Calculated properties

* Hg0.3125Zn0.5625Mg0.125S/Hg0.0625Zn0.9375S0.5625Te0.4375 on ZnSe(001): HSE06 + SOC electron barrier from the first layer into the second 0.695 eV, hole barrier from the first layer into the second -0.931 eV, calculated first layer's gap 2.093 eV, calculated second layer's gap 1.857 eV
* SnS on In2Se3-down: r²SCAN+rVV10 with HSE06 band edges electron barrier from the lower sheet into the upper 1.005 eV
* monoclinic niobium pentoxide (100) contacted by α-Ti₃SiC₂(0001): r²SCAN+rVV10 with HSE06 band edges (remark: this method failed a lab check: a barrier's change between two metals on one substrate) electron barrier 0.32 eV, hole barrier 3.79 eV
* niobium monosulfide–SiGe(100) interface: r2SCAN interface energy 0.55 J/m²
* α-silicon nitride-type silicon nitride (0001) with an iridium(001) overlayer: r²SCAN+rVV10 with HSE06 band edges electron barrier 4.22 eV
* Pm-3m PrCd(100) on P63mc GaN(11-20): r²SCAN+rVV10 with HSE06 band edges (remark: this method failed a lab check: a barrier's change between two metals on one substrate; 4f levels left out) electron barrier 1.34 eV, hole barrier 1.86 eV
* orthorhombic lanthanum scandate (100) deposited on cubic FeCo(110): r²SCAN+rVV10 (remark: an idealized interface; this method failed its lab check) inverse interface capacitance with relaxed ions 0.2 m²/F, added equivalent oxide thickness with relaxed ions 0.1 Å
* Pm-3m ScPd3(111) on R-3m Al4C3(0001): r²SCAN+rVV10 (remark: this method failed a lab check: work of separation) work of separation 1.89 J/m²
* crystalline TcW/a-HfSiO₄ interface, interfacial oxygen 4.5 nm⁻²: r2SCAN (remark: a learned potential made the glass; this method failed its lab check) effective work function 4.923 eV
* monoclinic zinc pyrovanadate (111) contacted by tetragonal Ta₄N₅(100): r²SCAN+rVV10 with HSE06 band edges (remark: this method failed a lab check: a barrier's change between two metals on one substrate) electron barrier 0.38 eV, hole barrier 3.07 eV
* orthorhombic TaVO₅(101) deposited on rhombohedral MgB₉N(101̄1): r²SCAN+rVV10 work of separation 2.04 J/m², shortest distance across 1.47 Å, interface dipole -0.27 eV
* palladium silicide (101̄1) with a lead(001) overlayer: r²SCAN+rVV10 work of separation 1.59 J/m², work of adhesion (at most twice the metal's surface energy) 0.93 J/m², contact angle 0 degrees, spacing 1.71 Å